First-principles data

At the r²SCAN ΔSCF on r²SCAN+rVV10 geometries level, a surface Zr atom (bonded to 6 O, and to Cl of the adsorbate; 1.6 Å below the adsorbate-free surface's top heavy atom) beside reacted Cl2 (split into Cl (on Zr) and ClHO (with OH from the slab, on Zr)) on hydroxylated monoclinic ZrO2(-111), with 4.5 bridging OH per nm² (coverage 0.75 per nm²) (remark: its lab check passed, but had no case like this; its calibration, in a metal, may not carry over; other products may be lower; less sure for a transition metal in a compound) shows a Zr 3d5/2 core ionization energy (relative to the vacuum level of the surface with no adsorbate, calibrated using one experimental peak) of 185.81 eV. At the scalar-relativistic r²SCAN level, the Rb–Ag pair (neutral atoms, isolated) (putative electronic ground state) shows a highest occupied molecular orbital energy at a separation of 2.2 Å of -3.51 eV, a highest occupied molecular orbital energy at a separation of 2.4 Å of -3.51 eV and a highest occupied molecular orbital energy at a separation of 2.6 Å of -3.47 eV. According to r²SCAN+rVV10, the reaction Cl* + BuSH → SBu* + HCl (BuSH = butanethiol) on monoclinic HfO₂(-111) chlorinated to 2.3 Cl/nm² at terminal sites and 6.9 Cl/nm² at bridging sites (cell footprint 1.31 nm²) (remark: includes the strain of a crowded layer) has a product-state length of the newly formed S–Hf bond of 2.49 angstrom. According to optB88-vdW on rev-vdW-DF2 geometries, an ordered monolayer of the carboxylic acid C13H26O2 (R-COOH → RCOO* + ½ H2, R = dodecyl) on clean Ta(110) single-crystal surface (5.21 × 10¹⁴ molecules/cm², 2 per cell) (remark: not checked against measurements; a carboxylate has bent over, and binds through its carbon too) has a grafting energy per molecule from the vapour onto the ungrafted surface (favourable when negative) of -4.01 eV. At the rev-vdW-DF2 level, solid Ga2(dmae)2(Me)4 (molecular crystal, space group Pna21, hypothetical packing copied from the In analogue) shows a ρ of 1.432 g/cc, a shortest cell axis length of 10.095 angstrom, a middle lattice constant of 11.408 angstrom, a largest lattice constant of 15.134 angstrom and a frequency of the lowest optical mode at the Γ point of 10 cm-1. According to r²SCAN+rVV10, the (0001) surface of AlN, three quarters of its topmost aluminum atoms capped by NH₂ and the remainder by NH₃, following adsorption of 1.0 HF per square nanometer (simulation cell with a 1.00 nm² cross-section parallel to the surface) (remark: the polar slab has an unscreened field) has an initial mean Bader charge of surface Al later bonded to 1 added F of 2.50 e, a mean net atomic charge (Bader) after modification, surface Al with 1 added F neighbors of 2.53 e, an initial mean bond distance to back-bonded N neighbours, intact bonds, for surface Al that takes up 1 added F of 1.874 angstrom and a dbb(Al–N), mean over intact back bonds, after modification, surface Al bonded to 1 added F of 1.881 angstrom. According to a collision-limit estimate on ωB97M-V//PBE0-D3(BJ), the gas-phase reaction Zr(nBu)(NMe2)3 → Zr(NMe2)3 + nBu (remark: not checked against measurements) has an upper-limit estimate of log10(k∞ / s⁻¹) at T = 200 °C of -12.5, an upper-limit estimate of log10(k∞ / s⁻¹) at T = 300 °C of -6.8 and an upper-limit estimate of log10(k∞ / s⁻¹) at T = 400 °C of -2.8. At the transition-state theory on ωB97M(2)//PBE0-D3(BJ) level, the gas-phase reaction Se(tBu)2 → SeH(tBu) + Me2C=CH2 (remark: not checked against measurements) shows a decadic logarithm of k∞ in s⁻¹ at a temperature of 200 °C of -10.8, a decadic logarithm of k∞ in s⁻¹ at a temperature of 300 °C of -6.4 and a decadic logarithm of k∞ in s⁻¹ at a temperature of 400 °C of -3.3. According to rev-vdW-DF2, the surface step AlI* + H* → Al* + HI* on a CoAl(110) surface terminated by both Al and Co (remark: this method missed its lab check; no saddle, and the path may rise further; the top lies below the separated reactants or products) has a forward barrier on the proposed reaction coordinate, measured from the reactants adsorbed apart from each other of 1.84 eV. According to LAK on r²SCAN geometries, an O atom (bonded to 1 In, 1 Ga and 1 Zn; 3.72 Å from the defect) at an O vacancy holding two H (charge +2; as one H on metal and a hydroxyl; the missing O was bonded to 1 In, 1 Ga and 1 Zn; nearest metals Ga at 1.8 Å, In at 2.4 Å, Zn at 2.5 Å, Zn at 3.0 Å and Ga at 3.6 Å) in InGaZnO₄ in the amorphous state (remark: such values missed their lab check; a learned potential made the glass) has a NQCC C_Q for ¹⁷O of 4.00 MHz. At the rev-vdW-DF2 level, atomic Cu adsorbed on Al-terminated θ-CuAl2(001) precovered with 3.4 CH3CH(CH2)CH3 per nm² (1.46 nm² of surface per periodic cell) (remark: this method missed its lab check on clean surfaces; the surface itself rearranges) shows a formation energy with respect to Cu(s) of -0.22 eV and a ΔE_ads relative to the clean surface (positive = weaker adsorption) of -0.62 eV. At the ωB97M-V//ωB97X-D3(BJ) level, the gas-phase dissociative electron attachment e⁻ + SnCl(NMe2)2 → SnCl(NMe2) + NMe2⁻ (remark: not checked against measurements) shows a thermodynamic threshold energy at 0 K of 0.18 eV. At the a collision-limit estimate on ωB97M(2)//PBE0-D3(BJ) level, the gas-phase reaction GeMe → Ge + Me (remark: not checked against measurements) shows an upper-limit estimate of log10(k∞ / s⁻¹) at T = 200 °C of -12.3, an upper-limit estimate of log10(k∞ / s⁻¹) at T = 300 °C of -7.4 and an upper-limit estimate of log10(k∞ / s⁻¹) at T = 400 °C of -3.9. At the ωB97M-V/SMD//B3LYP-D4 with 12 explicit outer waters level, the aqueous equilibrium [Ti(OH)4(H2O)2] + C5H2F6O2 ⇌ [Ti(C5HF6O2)(OH)3(H2O)] + 2 H2O (ligand, in any protonation state: hexafluoroacetylacetonate) (remark: not checked against measurements, and ωB97M-V/SMD's mean absolute error on binding constants is 1.8 log units) shows a logarithm of the equilibrium constant (log_10 K) at 25 °C of 14.3 and a ΔG°_rxn(25 °C) of -81.4 kJ mol⁻¹. According to DFT (PBEsol), HfAg (P4/nmm) (r2SCAN structure) has a ballistic conductance per unit area across the (001) plane of 0.449 ×10¹⁵ S/m², a ballistic conductance per unit area across the (100) plane of 0.613 ×10¹⁵ S/m², a ballistic conductance per unit area across the (110) plane of 0.583 ×10¹⁵ S/m², a ballistic conductance per unit area across the (101) plane of 0.590 ×10¹⁵ S/m² and a ballistic conductance per unit area across the (111) plane of 0.578 ×10¹⁵ S/m². According to scalar-relativistic r²SCAN, the Tc–Hf pair (neutral atoms, isolated) (putative electronic ground state) has a splitting between the two lowest-energy electron configurations found (R = 0.8 Å) of 0.77 eV, a splitting between the two lowest-energy electron configurations found (R = 1.8 Å) of 0.18 eV and a splitting between the two lowest-energy electron configurations found (R = 2 Å) of 0.92 eV.